First-principles data

## melt-quenched amorphous InGaZnO4 (quench rate 270 K/ps), Zn atom (bonded to 4 O; 3.75 Å from the defect) at an O vacancy holding two H (charge +2; as one H on metal and a hydroxyl; the missing O was bonded to 2 In and 1 Ga; nearest metals Ga at 1.8 Å, In at 2.4 Å, Zn at 2.9 Å, In at 3.0 Å and In at 3.7 Å)
LAK on r2SCAN geometries results
remark: such values missed their lab check; a learned potential made the glass
⁶⁷Zn NQCC (C_Q): -12.8 MHz